Calculated properties

zircon-type ZrSiO₄, substitutional La impurity at the Zr site complexed with an O-site vacancy, most favourable atomic arrangement for each defect charge
functional: r2SCAN meta-GGA
remark: not checked against measurements
lowest diagonal component of the elastic dipole tensor in its principal axes, for charge state -1 and a Fermi level at the valence band edge (positive if it swells the crystal): 12.3 eV
median eigenvalue of Pij for q = -1 and EF = Ev (positive = lattice expansion): 18.9 eV
most positive principal value of the elastic dipole tensor for charge state -1, Fermi level pinned at the VBM (positive for an expansive defect): 20.3 eV

rhombohedral lanthanum aluminate (R3̄c), substitutional Ca impurity at the La site complexed with the H interstitial, charge 0, C1 symmetry, atom: the defect's H, with 1 O, 1 Ca and 1 La as neighbours
functional: r2SCAN meta-GGA
on-site IFC along the stiffest principal axis (rest of the lattice fixed): 35.9 eV/Å²
intermediate principal value of the onsite force-constant tensor Φii (all other atoms clamped): 4.38 eV/Å²
self-force constant along the softest principal axis with the rest of the lattice frozen: 3.64 eV/Å²
ΔZPE (H − D, harmonic approximation): 92 meV

diamond-cubic Ge (Fd-3m), interstitial Cr, charge +1, 5 unpaired electrons, no free-carrier scattering, 1e20 defects/cm³
functional: PBEsol (partly with r2SCAN force constants) + T-matrix and Boltzmann transport
remark: the same calculation in r2SCAN missed its lab check on dopants that give free carriers; leaves out scattering by the defect's spin or reorientation; the host's gap nearly or wholly closes in this functional; rough, as an atom is too loosely held to be harmonic; sensitive to a small gap between the defect's levels
mean defect scattering rate of 0.5 THz phonons: 0.15 ns⁻¹
mean defect scattering rate of 1 THz phonons: 15 ns⁻¹
mean defect scattering rate of 1.5 THz phonons: 39 ns⁻¹
mean defect scattering rate of 2 THz phonons: 67 ns⁻¹
mean defect scattering rate of 3 THz phonons: 58 ns⁻¹
mean defect scattering rate of 4 THz phonons: 35 ns⁻¹

an antiparallel bilayer of CdI2-type ZnBr2 on ZrSe2 midway between AbC AcB and AbC BaC stacking, sites lettered from the bottom, anions in capitals, strained to a common lattice
functional: DFT-LDA
remark: not checked against measurements; rough, as the gap is nearly or fully closed
stacking energy with respect to AbC AcB: 20.34 meV per unit cell
vertical separation between the closest atomic planes of neighboring layers: 3.150 Å
electrostatic potential offset between vacuum plateaus (top minus bottom): 147.3 mV

(101) surface of α-cristobalite SiO₂ with 4.9 Q³ silanols/nm², band of the antisymmetric N-C stretch of CH2 bonded to C and N (mixed with the rock of CH3 bonded to C; one mode per cell) at the reacting site after the step O-H* + SiMe3(NEt2) → O-SiMe2(NEt2)* + CH4, supercell cross-section 1.6 nm²
functional: DFT (PBEsol)
remark: the product may have lower forms
mean bond distance of the stretching bonds: 1.480 Å

reaction of Co(CH₂CHCH₂)(CO)₃(g) with 3 HCOOH(g) to give Co(s), 9 CO(g) and 11/2 H₂(g)
functional: rev-vdW-DF2
remark: this method missed its lab check, putting depositions too far uphill
reaction energy (electronic): 9.81 eV
free energy change of the reaction at 200 °C, 1 bar of each gas: 1.40 eV
free energy change of the reaction at 300 °C, 1 bar of each gas: -0.03 eV
free energy change of the reaction at 400 °C, 1 bar of each gas: -1.46 eV

amorphous gallium zinc oxide with an atomic Ga:Zn ratio of 2:1, Ga atom (bonded to 4 O; 3.29 Å from the defect) at an O vacancy holding two H (charge +2; as one H on metal and a hydroxyl; the missing O was bonded to 2 Ga and 1 Zn; nearest metals Zn at 1.7 Å, Ga at 1.8 Å, Ga at 3.1 Å, Ga at 3.3 Å and Ga at 3.3 Å)
functional: HSE06 on r2SCAN geometries
remark: such values missed their lab check; a learned potential made the glass; includes a lasting rearrangement of the glass
⁷¹Ga quadrupole coupling C_Q (eQV_zz/h): 20.3 MHz

a-In–Ga–Zn–O with cation ratio In:Ga:Zn = 1:3:6, Zn atom (bonded to 4 O; 2.95 Å from the defect) at an O vacancy holding one H (charge -1; as H on metal; the missing O was bonded to 1 In, 1 Ga and 2 Zn; nearest metals Zn at 1.6 Å, Zn at 1.8 Å, Ga at 2.2 Å, In at 2.3 Å and Zn at 2.6 Å)
functional: LAK on r2SCAN geometries
remark: such values missed their lab check; a learned potential made the glass; it may ionize in a larger cell; metals trap two of the electrons, and in HSE06 such forms are almost never as stable as charge +1
C_Q (e²qQ/h) of ⁶⁷Zn: 19.2 MHz

a-In–Ga–Zn–O with cation ratio In:Ga:Zn = 1:4:1, Ga atom (bonded to 6 O; 3.65 Å from the defect) at interstitial H (charge +1; as a hydroxyl; nearest metals Ga at 2.5 Å, Ga at 2.6 Å, Ga at 2.6 Å, Ga at 3.1 Å and Ga at 3.2 Å)
functional: HSE06 on r2SCAN geometries
remark: such values missed their lab check; a learned potential made the glass
⁷¹Ga quadrupole coupling C_Q (eQV_zz/h): 13.8 MHz

amorphous MgAl2O4, reaction Mg-O + HF → Mg-F + H-O of one molecule with one Mg-O bond, at one 1.96 Å bond picked for a low transition state, with the attacked Mg bonded to 5 O, and the leaving O to 2 Al and 1 Mg at angles of 109° and 133° to the bond
functional: PBE0-D3(BJ) on r2SCAN+rVV10 geometries
remark: the same calculation in r2SCAN+rVV10 missed its lab check on reaction energies; a learned potential made the glass; other bonds change too; the search is unsure in glasses with a metal; the attacked bond doesn't fully break
reaction energy relative to the gas-phase molecule and the pristine glass (negative = exothermic): -0.63 eV

a-In₂O₃, In atom (bonded to 6 O; 3.85 Å from the defect) at an O vacancy with one H 3.3 Å away (charge -1; as H on metal; the missing O was bonded to 3 In; the metals nearest to the vacant site are In at 1.4 Å, In at 1.9 Å, In at 2.3 Å, In at 3.1 Å and In at 3.8 Å)
functional: r2SCAN meta-GGA
remark: not checked against measurements; a learned potential made the glass; metals trap two of the electrons, and in HSE06 such forms are almost never as stable as charge +1; without the cell's charged background, about 0.2 eV higher per unit of positive charge; with the core hole its sign may differ
initial-state indium 1s core-electron binding energy minus its mean value in the film without defects: -0.12 eV
initial-state In 1s core-level binding energy shift relative to the same atom in the defect-free structure: 0.06 eV

reaction Al(N(CH₃)₂)2(EtCp)* → Al(N(CH₃)₂)2* + (EtCp)* on Al-terminated RuAl(100)
functional: rev-vdW-DF2
remark: this method missed its lab check; an adsorbate's ring lies on the surface, and has nearly left its metal
activation energy from the adsorbed reactant: 0.52 eV